Simulation summary

- Ti4CrMoNi2 (space group P4/mmm, no. 123): DFT-PBEsol lowest optical phonon at the zone centre (negative if imaginary) 106.2 cm⁻¹
- K2InBiI6 (space group R3, no. 146): DFT-PBEsol lowest optical phonon at the zone centre (negative if imaginary) 27.18 cm⁻¹
- Zr3CuAs (space group Cmcm, no. 63): DFT (r2SCAN) (remark: doubtful: it relaxed to a cell whose proportions differ from the given one's by over 8%) lowest optical phonon at the zone centre (negative if imaginary) 58.13 cm⁻¹
- K3RbZnP2 (space group R3m, no. 160): PET-MAD-S 1.6 (machine-learned potential) lowest optical phonon at the zone centre (negative if imaginary) 45.47 cm⁻¹
- BaSi2 (space group P4332, no. 212), under biaxial strain of -0.75% in the (001) plane: DFT (r2SCAN) lowest optical phonon at the zone centre (negative if imaginary) 59.53 cm⁻¹
- ordered Hf0.25Ti0.75S2 (space group C2/m, no. 12): GFN1-xTB (tight binding) lowest optical phonon at the zone centre (negative if imaginary) 87.67 cm⁻¹
- L12 TiPd3 (space group Pm-3m), -1.2% biaxial strain in the (111) plane: DFT-PBEsol lowest optical phonon at the zone centre (negative if imaginary) 143.3 cm⁻¹
- Sr2CoGe (space group R3m, no. 160): DFT-PBEsol lowest optical phonon at the zone centre (negative if imaginary) 73.64 cm⁻¹
- Mg3PdGa2Al3 (space group P-62m, no. 189): hybrid DFT (HSE06) lowest optical phonon at the zone centre (negative if imaginary) 114.9 cm⁻¹
- TiFe4In (space group F-43m, no. 216): DFT (r2SCAN) (remark: doubtful) lowest optical phonon at the zone centre (negative if imaginary) 152.2 cm⁻¹
- XeC2O4F2 (space group C2/m, no. 12): rVV10 lowest optical phonon at the zone centre (negative if imaginary) 59.57 cm⁻¹
- CuLi2InF6 (space group R3, no. 146): SevenNet-0 (machine-learned potential) lowest optical phonon at the zone centre (negative if imaginary) 24.58 cm⁻¹
- InTaNi2 (space group P4/mmm, no. 123): hybrid DFT (HSE06) lowest optical phonon at the zone centre (negative if imaginary) 91.55 cm⁻¹
- ordered Ga0.125Sc0.875N (space group R-3m, no. 166): SevenNet-0 (machine-learned potential) lowest optical phonon at the zone centre (negative if imaginary) 65.09 cm⁻¹
- CsPb2F5 (space group I4/mmm, no. 139): rev-vdW-DF2 lowest optical phonon at the zone centre (negative if imaginary) 50.11 cm⁻¹
- InNbPt2 (space group P4/mmm, no. 123): PET-OMAD-S (machine-learned potential) lowest optical phonon at the zone centre (negative if imaginary) 76.89 cm⁻¹
- Mn2FeAs (space group F-43m, no. 216): PET-OMat-S (machine-learned potential) lowest optical phonon at the zone centre (negative if imaginary) 206.5 cm⁻¹
- Sc3BiTe2 (space group Immm, no. 71): PET-OMAD-S (machine-learned potential) lowest optical phonon at the zone centre (negative if imaginary) 52.00 cm⁻¹
- C4Br4S3 (space group P-1): r2SCAN+D3(BJ) lowest optical phonon at the zone centre (negative if imaginary) 21.50 cm⁻¹, mean electronic relative permittivity 4.208, long-wavelength refractive index (mean over directions) 2.051
- BaP2O6 (space group C2/c): SevenNet-0 (machine-learned potential) lowest optical phonon at the zone centre (negative if imaginary) 66.91 cm⁻¹
- Mg2Be3Se4Te (space group Imm2, no. 44): MACE-MPA-0 (machine-learned potential) lowest optical phonon at the zone centre (negative if imaginary) 47.33 cm⁻¹
- Y4AsC2Se (space group P2/m, no. 10): DFT-PBEsol lowest optical phonon at the zone centre (negative if imaginary) 114.8 cm⁻¹
- Cd2MnO3 (space group P-3m1, no. 164): PET-OMat-S (machine-learned potential) lowest optical phonon at the zone centre (negative if imaginary) 83.54 cm⁻¹
- CuCr2IO6 (space group R3, no. 146): CHGNet 0.3.0 (machine-learned potential) lowest optical phonon at the zone centre (negative if imaginary) -98.75 cm⁻¹
- Co3Ag2Cu2 (space group I4mm, no. 107): SevenNet-l3i5 (machine-learned potential) lowest optical phonon at the zone centre (negative if imaginary) 50.93 cm⁻¹
- SiP2O7 (space group P63/m), -1% biaxial strain in the (0001) plane: DFT-PBEsol lowest optical phonon at the zone centre (negative if imaginary) 92.75 cm⁻¹, mean electronic relative permittivity 2.658, long-wavelength refractive index (mean over directions) 1.630, birefringence (extraordinary less ordinary index) 0.006
- Y4CuZn (space group P4/mmm, no. 123): MACE-MPA-0 (machine-learned potential) lowest optical phonon at the zone centre (negative if imaginary) 57.90 cm⁻¹
- CrIr2Ge (space group Fm-3m, no. 225): PET-OMat-S (machine-learned potential) lowest optical phonon at the zone centre (negative if imaginary) 71.47 cm⁻¹
- PtTl2F6 (space group P-3m1): BEEF-vdW lowest optical phonon at the zone centre (negative if imaginary) 25.58 cm⁻¹
- Co2AgCu3Al2 (space group R3m, no. 160): SevenNet-l3i5 (machine-learned potential) lowest optical phonon at the zone centre (negative if imaginary) 72.75 cm⁻¹
- Fe3CoPd4 (space group C2/m, no. 12): EAM (force field) lowest optical phonon at the zone centre (negative if imaginary) 89.61 cm⁻¹
- V3Mo4 (space group I4/mmm): PET-OMAD-S (machine-learned potential) lowest optical phonon at the zone centre (negative if imaginary) 74.25 cm⁻¹